Calculated properties

[r²SCAN on r²SCAN+rVV10 geometries] surface of dried amorphous SiO₂, with exposed Si atoms under strain and 1.4 free OH per square nanometre, Cl atom (bonded to Zr; one of 4 alike) of intact adsorbed ZrCl4, coverage 0.69 × 10¹⁴ cm⁻² (remark: one small patch, and a learned potential made the glass; the surface is metastable, as it has a lower form; at best metastable, as a reacted form is lower): ground-state partial charge on Cl from Bader analysis = -0.63 e, QTAIM charge of Cl in the presence of the core hole, including the hole's charge = 0.08 e, adsorbate's uptake of Bader electrons in response to core ionisation (overstates the charge transfer) = 0.08, spread of the Cl 2p3/2 initial-state shifts across like atoms (highest minus lowest) = 0.28 eV
[r²SCAN on r²SCAN+rVV10 geometries] (0001) face of ruthenium with 25% of its hcp hollows filled by oxygen in a 2×2 superstructure, Cl atom (bonded to Mo, and to 2 Ru of the surface) of intact adsorbed MoCl5, coverage 0.99 × 10¹⁴ cm⁻² (remark: at best metastable, as a reacted form is lower): ground-state partial charge on Cl from Bader analysis = -0.43 e, QTAIM charge of Cl in the presence of the core hole, including the hole's charge = 0.00 e, adsorbate's uptake of Bader electrons in response to core ionisation (overstates the charge transfer) = 0.70
[r²SCAN on r²SCAN+rVV10 geometries] hydroxylated (1̄11) surface of monoclinic HfO₂ with 2.3 terminal and 2.3 bridging OH groups per nm², Cl atom (in ClHHfO; bonded to Hf) of the adsorbed product of the step (O)2HfCl2* + H2O → (O)2HfCl(OH)* + HCl (earlier: HfCl4 binds at O-H and loses Cl as HCl, then the grafted group loses Cl as HCl to another O-H), coverage 0.76 × 10¹⁴ cm⁻² (remark: the product may have lower forms): ground-state partial charge on Cl from Bader analysis = -0.67 e, QTAIM charge of Cl in the presence of the core hole, including the hole's charge = 0.10 e, adsorbate's uptake of Bader electrons in response to core ionisation (overstates the charge transfer) = 0.24
[r²SCAN on r²SCAN+rVV10 geometries] Ir(111) with a quarter monolayer of O adsorbed at fcc hollows in a (2×2) pattern, Cl atom (bonded to Ir of the surface; one of 3 alike) of reacted GeCl4 (split into ClGe (on Ir) and 3 × Cl (on Ir)), coverage 0.98 × 10¹⁴ cm⁻² (remark: other products may be lower): ground-state partial charge on Cl from Bader analysis = -0.40 e, QTAIM charge of Cl in the presence of the core hole, including the hole's charge = 0.06 e, adsorbate's uptake of Bader electrons in response to core ionisation (overstates the charge transfer) = 0.67
[r²SCAN on r²SCAN+rVV10 geometries] bare α-Al2O3(0001), Cl atom (in Cl3Si; bonded to Si, and to Al of the surface) of reacted SiCl4 (split into Cl3Si (on Al and O) and Cl (on Al)), coverage 0.73 per nm² (remark: other products may be lower): ground-state partial charge on Cl from Bader analysis = -0.76 e, QTAIM charge of Cl in the presence of the core hole, including the hole's charge = -0.02 e, adsorbate's uptake of Bader electrons in response to core ionisation (overstates the charge transfer) = 0.15